Compound & System & Theory & Remark & Result \\
\hline
clean Ru(0001) surface & reaction Ru(tmm)(CO)3 → C7H5O3Ru* + H* (by C-H scission; Ru(tmm)(CO)3 = tricarbonyl(trimethylenemethane)ruthenium) at a full inhibitor layer of benzenethiol (bound by PhSH → C6H5S* + ½ H2; 1.9 per nm²), cell footprint 1.57 nm² & optB88-vdW//r²SCAN+rVV10 & not checked against measurements; the inhibitors move aside, over an unknown barrier; the top may be a constrained point on the way into the layer & transition-state energy (relative to the separated reactants) 0.63 eV; activation barrier (from the adsorbed state) 1.32 eV; shift of the transition-state energy by the inhibitor (inhibited less uninhibited surface, each at its best site) 3.35 eV \\
clean TiN(100) surface & reaction MoCl5 → MoCl4* + Cl* at a full inhibitor layer of phenol (bound by phenol → C6H5O* + ½ H2; 5.6 per nm²), cell footprint 1.78 nm² & optB88-vdW//r²SCAN+rVV10 & not checked against measurements; the top may be a constrained point on the way into the layer & transition-state energy (relative to the separated reactants) 3.96 eV; shift of the transition-state energy by the inhibitor (inhibited less uninhibited surface, each at its best site) 9.03 eV \\
clean W(110) surface & reaction [C11H26NSi]* + HfCp(NMe2)3 → NMe2* + [C11H26NSi]Hf(C5H5)(NMe2)2* (HfCp(NMe2)3 = (cyclopentadienyl)tris(dimethylamido)hafnium) at a full inhibitor layer of (dimethylamino)dimethyl(octyl)silane (bound by SiMe2(nOct)(NMe2) → SiC11H26N* + CH3*; 1.3 per nm²), cell footprint 1.48 nm² & rev-vdW-DF2//r²SCAN+rVV10 & not checked against measurements; from a constrained structure, not a true saddle & transition-state energy (relative to the separated reactants) 3.83 eV; activation barrier (from the adsorbed state) 4.66 eV \\
F-terminated amorphous HfO$_{2}$ (6.7 F nm⁻²) & reaction Mo(CO)6 → Mo(CO)5* + CO, cell footprint 1.19 nm² & optB88-vdW//r²SCAN+rVV10 & r2SCAN+rVV10 missed its lab check on barriers; one patch of a glass that a learned potential made; the slab has a lower form & transition-state energy (relative to the separated reactants) 0.41 eV \\
clean Cu(111) surface & reaction [C3H2N2]H* + Ru(EtCp)2 → [C3H2N2]Ru(EtCp)* + EtCpH (Ru(EtCp)2 = bis(ethylcyclopentadienyl)ruthenium) at a full inhibitor layer of imidazole (bound by imidazole → C3H3N2* + ½ H2; 6.1 per nm²), less one molecule per cell,, cell footprint 1.48 nm² & rev-vdW-DF2//r²SCAN+rVV10 & not checked against measurements; a higher saddle may lie on the way; a spectator ligand has slipped on or left its metal; an unconfirmed saddle & transition-state energy (relative to the separated reactants) 3.19 eV; activation barrier (from the adsorbed state) 3.80 eV \\
amorphous SiO$_{2}$ with 4.1 OH/nm² & reaction O-H* + Ru(EtCp)2 → O-Ru(EtCp)* + EtCpH (Ru(EtCp)2 = bis(ethylcyclopentadienyl)ruthenium) at a full inhibitor layer of benzoic acid (bound by PhCOOH + OH* → C7H5O2* + H2O; 3.4 per nm²), cell footprint 1.45 nm² & optB88-vdW//r²SCAN+rVV10 & not checked against measurements; from a constrained structure, not a true saddle; one patch of a glass that a learned potential made; the slab has a lower form & transition-state energy (relative to the separated reactants) 5.73 eV; activation barrier (from the adsorbed state) 6.82 eV \\
amorphous Al2O3 with 7.2 OH per nm² & reaction O-H* + MoO2(acac)2 → O-MoO2(acac)* + Hacac (MoO2(acac)2 = bis(acetylacetonato)dioxomolybdenum) at a full inhibitor layer of aniline (bound by aniline + OH* → C6H6N* + H2O; 4.5 per nm²), less one molecule per cell,, 1.11 nm² cell & optB88-vdW//r²SCAN+rVV10 & not checked against measurements; a higher saddle may lie on the way; one patch of a glass that a learned potential made; the slab has a lower form; the top may be a constrained point on the way into the layer & transition-state energy (relative to the separated reactants) 2.58 eV \\
disordered RuO2 layer on Ru(0001), with 3.8 OH per nm² (a model of ruthenium's native oxide) & reaction O-H* + Ru(tmm)(CO)3 → O-Ru(CO)3(tmm·H)* (Ru(tmm)(CO)3 = tricarbonyl(trimethylenemethane)ruthenium) at a full inhibitor layer of acetylacetone (enol) (bound by Hacac + OH* → C5H7O2* + H2O; 2.5 per nm²), less one molecule per cell,, 1.57 nm² cell & r²SCAN+rVV10 & not checked against measurements; from a constrained structure, not a true saddle; one patch of a glass that a learned potential made; the true top may be higher & transition-state energy (relative to the separated reactants) 0.31 eV; shift of the transition-state energy by the inhibitor (inhibited less uninhibited surface, each at its best site) 0.40 eV \\
clean Mo(110) surface & reaction [C8H18O3P]* + Mo(CO)6 → [C8H18O3P]Mo(CO)5* + CO at a full inhibitor layer of octylphosphonic acid (bound by OctPO3H2 → PC8H18O3* + ½ H2; 5.9 per nm²), cell footprint 1.54 nm² & optB88-vdW//r²SCAN+rVV10 & not checked against measurements; from a constrained structure, not a true saddle & transition-state energy (relative to the separated reactants) 11.79 eV; activation barrier (from the adsorbed state) 12.28 eV \\
clean Co(0001) surface & reaction Ru(acac)2(CO)2 → Ru(acac)2(CO)* + CO* (Ru(acac)2(CO)2 = bis(acetylacetonato)dicarbonylruthenium), cell footprint 1.47 nm² & r²SCAN+rVV10 & this method missed its lab check on barriers & transition-state energy (relative to the separated reactants) -1.21 eV \\
amorphous Ta$_{2}$O$_{5}$ with 4.7 OH/nm² after ruthenocene reacts as O-H* + RuCp2 → O-Ru(C$_{5}$H$_{5}$)* + CpH & reaction Ru(C5H5)* + H2 → RuH(C5H5)* + H* (with that H on an atom that held the fragment), cell footprint 1.27 nm² & ωB97M-V//r²SCAN+rVV10 & not checked against measurements; one patch of a glass that a learned potential made; the slab has a lower form & transition-state energy (relative to the separated reactants) 0.78 eV; reaction energy (from the separated reactants to the adsorbed products) -0.03 eV \\
wz-CoO(0001) with 5.7 bridging OH nm⁻², as a model of the native oxide on cobalt & reaction MoCl5 → MoCl4* + Cl* at a full inhibitor layer of 3-hexyne (bound by hexyne + H* → C6H11*; 2.8 per nm²), cell footprint 1.40 nm² & rev-vdW-DF2//r²SCAN+rVV10 & not checked against measurements; from a constrained structure, not a true saddle; its electronic state is in doubt; this method nearly closes the oxide's gap & transition-state energy (relative to the separated reactants) 0.52 eV; shift of the transition-state energy by the inhibitor (inhibited less uninhibited surface, each at its best site) 4.24 eV \\
silicon (100)-(2×1) surface in which every dimer carries one OH group and one hydrogen atom (OH always on the same side of the row) & reaction O-H* + MoCl5 → O-MoCl4* + HCl at a full inhibitor layer of (dimethylamino)trimethylsilane (bound by SiMe3(NMe2) + H* → SiC3H9* + C2H7N; 3.4 per nm²), less one molecule per cell,, cell footprint 1.18 nm² & optB88-vdW//r²SCAN+rVV10 & not checked against measurements; its electronic state is in doubt & transition-state energy (relative to the separated reactants) 0.11 eV; shift of the transition-state energy by the inhibitor (inhibited less uninhibited surface, each at its best site) 1.13 eV \\
clean NiAl(110) surface & reaction Ru(tmm)(CO)3 → Ru(tmm)(CO)2* + CO* (Ru(tmm)(CO)3 = tricarbonyl(trimethylenemethane)ruthenium), cell footprint 0.92 nm² & r²SCAN+rVV10 & this method missed its lab check on barriers; a higher saddle may lie on the way; a lower path may exist & transition-state energy (relative to the separated reactants) -0.85 eV \\
native oxide of molybdenum, modeled as amorphous MoO$_{3}$ with 4.1 OH per nm² & reaction O-[C3H9Si]* + MoCl5 → O-MoCl4* + [C3H9Si]Cl at a full inhibitor layer of (dimethylamino)trimethylsilane (bound by SiMe3(NMe2) + H* → SiC3H9* + C2H7N; 2.7 per nm²), cell footprint 1.46 nm² & HSE06-D3(BJ)//r²SCAN+rVV10 & not checked against measurements; an unconfirmed saddle; one patch of a glass that a learned potential made & transition-state energy (relative to the separated reactants) 1.98 eV; activation barrier (from the adsorbed state) 2.33 eV \\